DFT results

Crystal	Case	Theory	Remark	¹¹B Fermi contact term A<sub>iso</sub> [MHz]	Dipolar hyperfine coupling T of ¹¹B (A∥ = a<sub>iso</sub> + 2T) [MHz]	C<sub>Q</sub>(¹¹B) [MHz]	Spin density integrated over the atom's Voronoi cell [electrons]
zincblende BN	Be<sub>B</sub>–H<sub>i</sub> pair, charge -1, spin 1/2, about C3v symmetry, nucleus: B with 4 N at 1.54 to 1.59 Å and 1 H at 1.62 Å, 1.62 Å from the atom with the most spin, mean of 3 alike	DD-PBE0 on HSE06 geometries	this charge is never the stable one	1.30	2.52	-0.48	0.005